Calculated properties

Lu2NbVO8 [C2]
functional: MS-PBEl
electron effective mass m*: 2.90 m_e

beta-As2Te3, free-standing 2D crystal, number of layers: 2
functional: HSE06+D3
electron effective mass m*: 0.07 m_e

GeGaSbSe [P3m1], free-standing 2D crystal, 1L
functional: optB86b-vdW
electron effective mass m*: 0.15 m_e

Ag4SiGeS6 [Cm]
functional: LMBJ
electron effective mass m*: 0.37 m_e

NaTaBr6 [C2/m]
functional: SG4
remark: doubtful
electron effective mass m*: 1.36 m_e

Al3Ga3P5As [P1]
functional: PBEsol
electron effective mass m*: 0.37 m_e

ZrSn2PtSe8 [C2]
functional: BEEF-vdW
electron effective mass m*: 0.73 m_e

Al5PAsSb3 [Imm2]
functional: PBEsol
electron effective mass m*: 0.32 m_e

ZrHf2Se3S3 [Cm]
functional: MN12-SX
remark: doubtful
electron effective mass m*: 0.62 m_e

Li4Sr4Bi3Sb [I4mm]
functional: r2SCAN+rVV10
remark: doubtful
electron effective mass m*: 0.53 m_e

WTe2 [P-6m2]
functional: r2SCAN
remark: doubtful
electron effective mass m*: 0.45 m_e

In4HfSn2O12 [P1]
functional: r2SCAN
electron effective mass m*: 0.25 m_e